DFT results

With DFT (r2SCAN), we obtain for SrNiAgGa (R3m) a volume of 22 Å³ per atom.